LDA run on Pd2NpSi2 (I4/mmm, No. 139) (remark: not the ground state) finished: volume = 16.1 Å³ per atom
PET-OMat-S (machine-learned potential) run on InFe5 (P4/mmm, No. 123) finished: volume = 13.0 Å³ per atom
r2SCAN+rVV10 run on CoBaF6 (R-3m, No. 166) finished: volume = 13.7 Å³ per atom
rev-vdW-DF2 run on Bi2In2Sb2S9 (C2/m) finished: volume = 24.5 Å³ per atom